Calculated properties

The reaction Ru(acac)2(CO)2 → C12H13O6Ru* + H* (by C-H scission, with the H going to the surface's N; Ru(acac)2(CO)2 = bis(acetylacetonato)dicarbonylruthenium) at a full inhibitor layer of bis(dimethylamino)dimethylsilane (bound by SiMe2(NMe2)2 → SiC4H12N* + C2H6N*; 1.1 per nm²) on bare TiN(100) surface (cell footprint 1.78 nm², gas pressure set to 10 Pa) was studied in transition-state theory on r2SCAN+rVV10 (remark: not checked against measurements; the product can fall back, so it assumes a further step that takes 1 s; with estimated vibrations), where its log10 of the net rate per site in s⁻¹ at 150 °C, ignoring competing reactions equals -19.8, its log10 of the net rate per site in s⁻¹ at 250 °C, ignoring competing reactions equals -19.6 and its log10 of the net rate per site in s⁻¹ at 350 °C, ignoring competing reactions equals -19.4.
The reaction O-H* + InMe3 → O-InMe2* + CH4 (InMe3 = trimethylindium) at a full inhibitor layer of aniline (bound by aniline + OH* → C6H6N* + H2O; 4.2 per nm²) on amorphous HfO2 with 6.7 OH per nm² (1.19 nm² cell, gas at 10 Pa) was studied in transition-state theory on HSE06-D3(BJ)//r2SCAN+rVV10 (remark: not checked against measurements; one patch of a glass that a learned potential made; with estimated vibrations), where its log10 of the net rate per site in s⁻¹ at 150 °C, ignoring competing reactions equals -13.9, its log10 of the net rate per site in s⁻¹ at 250 °C, ignoring competing reactions equals -11.8 and its log10 of the net rate per site in s⁻¹ at 350 °C, ignoring competing reactions equals -10.4.
The reaction C8H17S* + H2 → OctSH + H* at a full inhibitor layer of 1-octanethiol (bound by OctSH → C8H17S* + ½ H2; 5.7 per nm²) on bare Ru(0001) surface (cell footprint 1.57 nm², gas pressure set to 10 Pa) was studied in transition-state theory on r2SCAN+rVV10 (remark: this method missed its lab check on layers' densities and losses; a lower path may exist; the loss may only thin the layer), where its log10 of the net rate per site in s⁻¹ at 150 °C, ignoring competing reactions equals -23.8, its log10 of the net rate per site in s⁻¹ at 250 °C, ignoring competing reactions equals -17.0, its log10 of the net rate per site in s⁻¹ at 350 °C, ignoring competing reactions equals -12.8 and its log10 of the net rate per site in s⁻¹ at 450 °C, ignoring competing reactions equals -9.7.
Within transition-state theory on r2SCAN+rVV10, the reaction [C8H18O3P]H* + HfCl4 → [C8H18O3P]HfCl3* + HCl at a full inhibitor layer of octylphosphonic acid (bound by OctPO3H2 → PC8H18O3* + ½ H2; 5.4 per nm²) on bare W(110) surface (cell footprint 1.48 nm², gas pressure set to 10 Pa) (remark: not checked against measurements; from a constrained structure, not a true saddle; the final products' energy is unknown; with estimated vibrations) is found to have a log10 of the net rate per site in s⁻¹ at 150 °C, ignoring competing reactions of -48.0, a log10 of the net rate per site in s⁻¹ at 250 °C, ignoring competing reactions of -39.1 and a log10 of the net rate per site in s⁻¹ at 350 °C, ignoring competing reactions of -33.0.
Within transition-state theory on optB88-vdW//r2SCAN+rVV10, the reaction Ru(tmm)(CO)3 → Ru(tmm)(CO)2* + CO (Ru(tmm)(CO)3 = tricarbonyl(trimethylenemethane)ruthenium) at a full inhibitor layer of octylphosphonic acid (bound by OctPO3H2 + OH* → PC8H18O3* + H2O; 4.1 per nm²) on amorphous SiO2 with 4.1 OH per nm² (1.45 nm² cell, gas at 10 Pa) (remark: not checked against measurements; from a constrained structure, not a true saddle; one patch of a glass that a learned potential made; the final products' energy is unknown; the slab has a lower form; with estimated vibrations) is found to have a log10 of the net rate per site in s⁻¹ at 150 °C, ignoring competing reactions of -70.6, a log10 of the net rate per site in s⁻¹ at 250 °C, ignoring competing reactions of -57.5 and a log10 of the net rate per site in s⁻¹ at 350 °C, ignoring competing reactions of -48.5.
The reaction [C4H9O3P]H* + Ru(EtCp)2 → [C4H9O3P]Ru(EtCp)* + EtCpH (Ru(EtCp)2 = bis(ethylcyclopentadienyl)ruthenium) at a full inhibitor layer of butylphosphonic acid (bound by BuPO3H2 → PC4H10O3* + ½ H2; 5.4 per nm²), less one molecule per cell, on bare Cu(111) surface (cell footprint 1.48 nm², gas pressure set to 10 Pa) was studied in transition-state theory on rev-vdW-DF2//r2SCAN+rVV10 (remark: not checked against measurements; a higher saddle may lie on the way; no saddle was found; the products lie above the transition state; the reference layer relaxed to a lower form; with estimated vibrations), where its log10 of the net rate per site in s⁻¹ at 150 °C, ignoring competing reactions equals -29.5, its log10 of the net rate per site in s⁻¹ at 250 °C, ignoring competing reactions equals -23.0 and its log10 of the net rate per site in s⁻¹ at 350 °C, ignoring competing reactions equals -18.7.